Calculated properties

With r²SCAN+rVV10, we obtain for FrCmTe4 (space group P4/nbm, No. 125) a mean atoms-in-molecules (AIM) charge on Fr of 0.78 e, a mean net atomic charge of curium from Bader analysis of 1.61 e and a mean atoms-in-molecules (AIM) charge on Te of -0.60 e. Calculations on SrCeCuSe2S (space group Cmcm, No. 63) with r²SCAN+rVV10 yield a mean atoms-in-molecules (AIM) charge on Sr of 1.54 e, a mean atoms-in-molecules (AIM) charge on Ce of 1.78 e, a mean atoms-in-molecules (AIM) charge on Cu of 0.33 e, a mean atoms-in-molecules (AIM) charge on Se of -1.19 e and a mean atoms-in-molecules (AIM) charge on S of -1.26 e. Calculations on Sc8Ru2Pd (space group Imm2, No. 44) with DFT-r2SCAN yield a mean atoms-in-molecules (AIM) charge on Sc of 1.28 e, a mean atoms-in-molecules (AIM) charge on Ru of -3.55 e and a mean atoms-in-molecules (AIM) charge on Pd of -3.11 e. Calculations on La2Pd3Al4Sn (space group P-4m2, No. 115) with DFT-r2SCAN yield a mean atoms-in-molecules (AIM) charge on La of 1.51 e, a mean atoms-in-molecules (AIM) charge on Pd of -2.28 e, a mean atoms-in-molecules (AIM) charge on Al of 1.24 e and a mean atoms-in-molecules (AIM) charge on Sn of -1.17 e. Calculations on SrRhCu3 (space group Cmcm, No. 63) with DFT-r2SCAN yield a mean atoms-in-molecules (AIM) charge on Sr of 1.32 e, a mean atoms-in-molecules (AIM) charge on Rh of -0.62 e and a mean atoms-in-molecules (AIM) charge on Cu of -0.23 e. With DFT-r2SCAN, we obtain for LaGeS3 (space group P21/c, No. 14) a mean atoms-in-molecules (AIM) charge on La of 1.99 e, a mean atoms-in-molecules (AIM) charge on Ge of 1.04 e and a mean atoms-in-molecules (AIM) charge on S of -1.01 e. With DFT-r2SCAN, we obtain for Zr2V3Pt (space group P63/mmc) a mean atoms-in-molecules (AIM) charge on Zr of 1.30 e, a mean atoms-in-molecules (AIM) charge on V of -0.02 e and a mean atoms-in-molecules (AIM) charge on Pt of -2.56 e. Calculations on VNiRuAl (space group F-43m) with DFT-r2SCAN yield a mean atoms-in-molecules (AIM) charge on V of 1.11 e, a mean atoms-in-molecules (AIM) charge on Ni of -0.84 e, a mean atoms-in-molecules (AIM) charge on Ru of -2.14 e and a mean atoms-in-molecules (AIM) charge on Al of 1.87 e. Calculations on Ba2MgWN4 (space group Pmmn) with DFT-r2SCAN yield a mean atoms-in-molecules (AIM) charge on Ba of 1.42 e, a mean atoms-in-molecules (AIM) charge on Mg of 1.69 e, a mean atoms-in-molecules (AIM) charge on W of 2.33 e and a mean atoms-in-molecules (AIM) charge on N of -1.72 e. Calculations on BaLaAuO3 (space group Cmcm, No. 63) with DFT-r2SCAN yield a mean atoms-in-molecules (AIM) charge on Ba of 1.54 e, a mean atoms-in-molecules (AIM) charge on La of 2.10 e, a mean atoms-in-molecules (AIM) charge on Au of 0.18 e and a mean atoms-in-molecules (AIM) charge on O of -1.27 e. Calculations on V3WIr4 (space group Cmmm) with DFT-r2SCAN yield a mean atoms-in-molecules (AIM) charge on V of 1.22 e, a mean atoms-in-molecules (AIM) charge on W of 0.75 e and a mean atoms-in-molecules (AIM) charge on Ir of -1.10 e. With DFT-r2SCAN, we obtain for Fe2Co5 (space group C2/m, No. 12) a mean atoms-in-molecules (AIM) charge on Fe of 0.26 e and a mean atoms-in-molecules (AIM) charge on Co of -0.10 e. With DFT-r2SCAN, we obtain for BiSc6Se4 (space group Cmcm) a mean atoms-in-molecules (AIM) charge on Bi of -2.02 e, a mean atoms-in-molecules (AIM) charge on Sc of 1.41 e and a mean atoms-in-molecules (AIM) charge on Se of -1.60 e. Calculations on C3H5N13O2 (space group C2/c, No. 15) with r²SCAN+rVV10 yield a mean atoms-in-molecules (AIM) charge on C of 1.31 e, a mean atoms-in-molecules (AIM) charge on H of 0.56 e, a mean atoms-in-molecules (AIM) charge on O of -0.67 e and a mean atoms-in-molecules (AIM) charge on N of -0.42 e. With DFT-r2SCAN, we obtain for Ag2RhV2S6 (space group P-1) a mean atoms-in-molecules (AIM) charge on Ag of 0.38 e, a mean atoms-in-molecules (AIM) charge on Rh of 0.58 e, a mean atoms-in-molecules (AIM) charge on V of 1.56 e and a mean atoms-in-molecules (AIM) charge on S of -0.74 e. Calculations on Rb2GeS3 (space group C2/m, No. 12) with r²SCAN+rVV10 yield a mean atoms-in-molecules (AIM) charge on Rb of 0.83 e, a mean atoms-in-molecules (AIM) charge on Ge of 1.41 e and a mean atoms-in-molecules (AIM) charge on S of -1.02 e.